Simulation summary

## Cd4STe3 in P-43m
DFT-PBEsol results
enthalpy of formation: -0.42 eV per atom

## InPd2Ta in P4/mmm
DFT-PBEsol results
enthalpy of formation: -0.38 eV per atom

## CuLa2NiSb2 in P-6m2
DFT-PBEsol results
enthalpy of formation: -0.83 eV per atom

## CdSb2Si in I-42d
hybrid DFT (HSE06) results
remark: doubtful: it includes the strain energy of another functional's geometry
enthalpy of formation: 0.01 eV per atom

## Au2CuGa3Sn3Zr3 in P-1
DFT-PBEsol results
enthalpy of formation: -0.46 eV per atom

## GeSiSn2 in P3m1
DFT-PBEsol results
enthalpy of formation: 0.18 eV per atom

## Al3Ga2P2Sb3 in R3m
hybrid DFT (HSE06) results
enthalpy of formation: -0.35 eV per atom

## Pt2Pd2Te6SeS in Cm
r²SCAN+D3(BJ) results
enthalpy of formation: -0.37 eV per atom

## HgMg3S6Zn2 in P3m1
r²SCAN+rVV10 results
enthalpy of formation: -1.21 eV per atom

## HgPbS4SnZn in Pmm2
hybrid DFT (HSE06) results
enthalpy of formation: -0.36 eV per atom

## CHf3N3Nb in Amm2
vdW-DF3-opt1 results
remark: doubtful: it includes the strain energy of another functional's geometry
enthalpy of formation: -1.66 eV per atom

## S3Sc2SeZn in Cm
DFT (LDA) results
enthalpy of formation: -1.42 eV per atom

## AuCoIn in Imma
DFT (r2SCAN) results
enthalpy of formation: 0.12 eV per atom

## CdH6IrNa in F-43m
N12 results
enthalpy of formation: -0.08 eV per atom

## In4AlPSb4 in R3m
PET-MAD-S 1.6 (machine-learned potential) results
enthalpy of formation: -0.21 eV per atom

## ClKLi2Se in I4mm
PET-OMAD-S (machine-learned potential) results
enthalpy of formation: -1.47 eV per atom